Simulation summary

With HSE06 ΔSCF on r²SCAN geometries, we obtain for B on C's site next to Be on Si's site in 4H-SiC (P63mc) (4H polytype, charge -1, on the C site with 4 Si at 1.89 Å and the Si site with 4 C at 1.89 to 1.90 Å, atom: Be with 3 C at 1.80 Å, part of the defect) (remark: such values missed their lab check, which had only other elements) a Be 1s core-level shift with respect to Be_Si in the -2 charge state of 1.12 eV.